Simulation summary

DFT (r2SCAN) predicts that CaLaAu4 (space group I-4m2, #119) has a minimum Au–Au interatomic distance of 2.67 Å, a d_NN(Ca–Au) of 3.15 Å and a d_NN(La–Au) of 3.18 Å.
r²SCAN+rVV10 gives RbCuS (space group Pnma, #62) a d_NN(Cu–S) of 2.14 Å and a d_NN(Rb–S) of 3.26 Å.